1. B8 baria, pressure: 8 GPa: PBEsol volume 18.5 Å³ per atom
2. BaMgTe2 (P4/mmm): SCAN energy of formation -1.22 eV per atom